[ωB97M-V/SMD//B3LYP-D4 with no outer waters] [SnF₂(OH)₂]2- in aqueous media, disphenoidal, singlet: smallest Sn–F Wiberg bond index (WBI) = 0.29, highest Wiberg bond index (WBI) between Sn and F = 0.33, tin–hydroxo Wiberg bond order (WBO) = 0.54